Calculations on a (110) slab of VNiGe (vanadium nickel germanide) [Pnma, no. 62] (7.7 Å thin film) with r²SCAN yield a mean nearest-neighbour (NN) spacing of 2.336 Å, a film thickness (nucleus to nucleus) of 6.913 Å and a smallest interatomic separation of 2.251 Å.

With HSE06, we obtain for MnBiSe$_{2}$Br (010) [Pnma, no. 62] (8.0 Å thin film) (remark: not the ground state) a mean nearest-neighbour (NN) spacing of 2.600 Å, a film thickness (nucleus to nucleus) of 6.738 Å and a smallest interatomic separation of 2.513 Å.

With PBEsol, we obtain for a (100) film of NiAu5 (about 13 Å thick ({100} on the underlying tetragonal axes), with Zn for the outermost Au) a mean nearest-neighbour (NN) spacing of 2.587 Å, a thickness excluding van der Waals radii of 11.00 Å and a distance from a substituent to the closest unsubstituted atom of the slab of 2.460 Å.

With r²SCAN, we obtain for the (100) surface of Sc2Pd2Ag [P4/mbm] (11.0 Å film) a mean nearest-neighbour (NN) spacing of 2.730 Å, a film thickness (nucleus to nucleus) of 9.501 Å and a smallest interatomic separation of 2.645 Å.

Calculations on the (110) surface of Li2CaGe [Fm-3m] (6.9 Å film) with r²SCAN yield a mean nearest-neighbour (NN) spacing of 2.665 Å, a film thickness (nucleus to nucleus) of 5.558 Å and a smallest interatomic separation of 2.454 Å.

Calculations on a (100) slab of Ti$_{2}$Au$_{3}$ intermetallic [P4/nmm, no. 129] (10.1 Å thin film) with PBEsol yield a mean nearest-neighbour (NN) spacing of 2.681 Å, a film thickness (nucleus to nucleus) of 8.460 Å and a smallest interatomic separation of 2.641 Å.

Calculations on a (110) slab of VO$_{2}$ (vanadium oxide) [I4/m, no. 87] (14.1 Å thin film) with r²SCAN yield a mean nearest-neighbour (NN) spacing of 1.827 Å, a film thickness (nucleus to nucleus) of 13.40 Å and a smallest interatomic separation of 1.747 Å.

Calculations on the (001) surface of NiGe [P4/nmm] (14.4 Å film) with r²SCAN yield a mean nearest-neighbour (NN) spacing of 2.346 Å, a film thickness (nucleus to nucleus) of 12.80 Å and a smallest interatomic separation of 2.313 Å.

With r²SCAN, we obtain for the (100) surface of SrAu2Zn2 [P4/nmm] (9.0 Å film) a mean nearest-neighbour (NN) spacing of 2.714 Å, a film thickness (nucleus to nucleus) of 7.050 Å and a smallest interatomic separation of 2.515 Å.

With r²SCAN, we obtain for a (001) slab of BaInAs (barium indium arsenide) [Pnma, no. 62] (9.5 Å thin film) a mean nearest-neighbour (NN) spacing of 2.939 Å, a film thickness (nucleus to nucleus) of 8.475 Å and a smallest interatomic separation of 2.702 Å.

With r²SCAN, we obtain for a (010) slab of Ba$_{2}$GaSnAs (barium gallium tin arsenide) [P2$_{1}$/m, no. 11] (4.6 Å thin film) a mean nearest-neighbour (NN) spacing of 2.684 Å, a film thickness (nucleus to nucleus) of 2.540 Å and a smallest interatomic separation of 2.299 Å.

Calculations on the (001) surface of Ti3Zn2O [P4132] (8.4 Å film) with r²SCAN yield a mean nearest-neighbour (NN) spacing of 2.177 Å, a film thickness (nucleus to nucleus) of 7.651 Å and a smallest interatomic separation of 1.904 Å.

With r²SCAN, we obtain for Ag$_{2}$CuSbTe$_{4}$ (100) [I-42m, no. 121] (6.2 Å thin film) a mean nearest-neighbour (NN) spacing of 2.727 Å, a film thickness (nucleus to nucleus) of 6.426 Å and a smallest interatomic separation of 2.648 Å.

With r²SCAN, we obtain for the (001) surface of Sc2MnC2 [C2/m] (10.8 Å film) a mean nearest-neighbour (NN) spacing of 1.960 Å, a film thickness (nucleus to nucleus) of 9.460 Å and a smallest interatomic separation of 1.737 Å.

With r²SCAN, we obtain for a (110) slab of Sc$_{5}$AuAl$_{4}$ intermetallic [P4/mmm, no. 123] (9.5 Å thin film) a mean nearest-neighbour (NN) spacing of 2.885 Å, a film thickness (nucleus to nucleus) of 7.727 Å and a smallest interatomic separation of 2.789 Å.

With r²SCAN, we obtain for a (11-20) slab of Mg$_{3}$TiRh$_{4}$ intermetallic [R-3m, no. 166] (10.9 Å thin film) a mean nearest-neighbour (NN) spacing of 2.574 Å, a film thickness (nucleus to nucleus) of 9.128 Å and a smallest interatomic separation of 2.487 Å.

With PBEsol, we obtain for a (100) film of IrPTe (about 10 Å thick (on the ordered crystal's own axes), with Se for the outermost Te) a mean nearest-neighbour (NN) spacing of 2.340 Å, a thickness excluding van der Waals radii of 7.771 Å and a distance from a substituent to the closest unsubstituted atom of the slab of 2.351 Å.

With r²SCAN, we obtain for a (11-20) slab of TiBiSe$_{2}$ (titanium bismuth selenide) [P-6m2, no. 187] (5.2 Å thin film) a mean nearest-neighbour (NN) spacing of 2.586 Å, a film thickness (nucleus to nucleus) of 3.768 Å and a smallest interatomic separation of 2.422 Å.

Calculations on a (100) slab of La$_{5}$Ga$_{2}$ intermetallic [C2/c, no. 15] (8.0 Å thin film) with r²SCAN yield a mean nearest-neighbour (NN) spacing of 3.089 Å, a film thickness (nucleus to nucleus) of 6.917 Å and a smallest interatomic separation of 3.047 Å.

With PBEsol, we obtain for a thin film exposing the (100) face of PdAu intermetallic (~9 Å slab cut parallel to {0001} of the hexagonal parent structure, with Cu occupying the outermost Au sites) a mean nearest-neighbour (NN) spacing of 2.661 Å, a thickness excluding van der Waals radii of 6.806 Å and a distance from a substituent to the closest unsubstituted atom of the slab of 2.623 Å.

Calculations on the (100) surface of Zn5Se2Te3 [Imm2] (8.3 Å film) with HSE06 yield a mean nearest-neighbour (NN) spacing of 2.499 Å, a film thickness (nucleus to nucleus) of 6.969 Å and a smallest interatomic separation of 2.406 Å.

With r²SCAN, we obtain for a (101) slab of CaFeC (calcium iron carbide) [P4/nmm, no. 129] (12.6 Å thin film) a mean nearest-neighbour (NN) spacing of 2.192 Å, a film thickness (nucleus to nucleus) of 11.37 Å and a smallest interatomic separation of 1.821 Å.

With PBEsol, we obtain for PtSeTe (010) [P2$_{1}$/m, no. 11] (9.8 Å thin film) a mean nearest-neighbour (NN) spacing of 2.500 Å, a film thickness (nucleus to nucleus) of 7.913 Å and a smallest interatomic separation of 2.415 Å.

With r²SCAN, we obtain for C14 Laves phase ScTc$_{2}$ (10-10) [P6$_{3}$/mmc, no. 194] (4.5 Å thin film) a mean nearest-neighbour (NN) spacing of 2.550 Å, a film thickness (nucleus to nucleus) of 2.941 Å and a smallest interatomic separation of 2.217 Å.